Computed values

one added water molecule (whole or as two hydroxyls) in amorphous InGaZnO4 of low density (5.24 g/cm³) (at a site beside a void where it rests at charge 0 as two hydroxyls, with O bonded to Zn at 2.11 Å, In at 2.19 Å, Zn at 2.23 Å, and O bonded to Zn at 1.95 Å, Zn at 1.95 Å) was studied in r²SCAN (remark: a learned potential made the glass; not checked against measurements, and a related check on crystals missed; one site in one model), where its total energy of the two-hydroxyl configuration minus that of the molecular configuration equals -0.12 eV.
one absorbed water molecule (undissociated or split into a hydroxyl pair) in an amorphous oxide with cation ratio In:Ga:Zn = 1:1:4 (at a site beside a void where it rests at charge 0 as two hydroxyls, with O bonded to Zn at 2.06 Å, Zn at 2.14 Å, In at 2.20 Å, and O bonded to Zn at 2.06 Å, In at 2.20 Å) was studied in r²SCAN (remark: a learned potential made the glass; not checked against measurements, and a related check on crystals missed; one site in one model), where its total energy of the two-hydroxyl configuration minus that of the molecular configuration equals -1.87 eV.
Within HISS, one added water molecule (whole or as two hydroxyls) in amorphous In-Ga oxide (In:Ga = 1:2) (at a site beside a void where it rests at charge 0 as two hydroxyls, with O bonded to Ga at 1.85 Å, Ga at 1.87 Å, and O bonded to In at 2.18 Å, In at 2.22 Å, Ga at 2.25 Å) (remark: a learned potential made the glass; not checked against measurements, and a related check on crystals missed; one site in one model) is found to have a total energy of the two-hydroxyl configuration minus that of the molecular configuration of -0.38 eV.
Within HISS, one absorbed water molecule (undissociated or split into a hydroxyl pair) in an amorphous oxide with cation ratio In:Ga:Zn = 1:2:1 (at a site beside a void where it rests at charge 0 as two hydroxyls, with O bonded to Ga at 1.83 Å, In at 2.09 Å, and O bonded to In at 2.13 Å, In at 2.28 Å) (remark: a learned potential made the glass; not checked against measurements, and a related check on crystals missed; one site in one model) is found to have a total energy of the two-hydroxyl configuration minus that of the molecular configuration of -0.50 eV.
Within r²SCAN, one added water molecule (whole or as two hydroxyls) in amorphous In-Zn oxide (In:Zn = 1:5) (at a site beside a void where it rests at charge 0 as two hydroxyls, with O bonded to Zn at 1.94 Å, Zn at 1.98 Å, Zn at 2.30 Å, and O bonded to Zn at 1.97 Å, Zn at 2.16 Å, Zn at 2.22 Å) (remark: a learned potential made the glass; not checked against measurements, and a related check on crystals missed; one site in one model) is found to have a total energy of the two-hydroxyl configuration minus that of the molecular configuration of -1.03 eV.
Within DD-PBE0, one added water molecule (whole or as two hydroxyls) in amorphous In-Ga oxide (In:Ga = 2:1) (at a site beside a void where it rests at charge 0 as two hydroxyls, with O bonded to Ga at 1.88 Å, Ga at 1.98 Å, and O bonded to In at 2.14 Å, In at 2.20 Å) (remark: a learned potential made the glass; not checked against measurements, and a related check on crystals missed; one site in one model) is found to have a total energy of the two-hydroxyl configuration minus that of the molecular configuration of -0.15 eV.
one absorbed water molecule (undissociated or split into a hydroxyl pair) in an amorphous oxide with cation ratio In:Ga:Zn = 2:3:1 (at a site beside a void where it rests at charge 0 as two hydroxyls, with O bonded to Ga at 1.93 Å, In at 2.21 Å, and O bonded to Zn at 2.04 Å, In at 2.19 Å) was studied in DD-PBE0 (remark: a learned potential made the glass; not checked against measurements, and a related check on crystals missed; one site in one model), where its total energy of the two-hydroxyl configuration minus that of the molecular configuration equals -1.00 eV.
Within HSE06, one absorbed water molecule (undissociated or split into a hydroxyl pair) in an amorphous oxide with cation ratio In:Ga:Zn = 1:3:6 (at a site beside a void where it rests at charge 0 as two hydroxyls, with O bonded to Zn at 1.96 Å, Zn at 2.01 Å, Zn at 2.08 Å, and O bonded to Zn at 1.96 Å, Zn at 1.97 Å) (remark: a learned potential made the glass; not checked against measurements, and a related check on crystals missed; one site in one model) is found to have a total energy of the two-hydroxyl configuration minus that of the molecular configuration of -0.57 eV.